At the r²SCAN level, Sr23PtNb4O32 [Amm2] shows a formation energy of -2.91 eV per atom.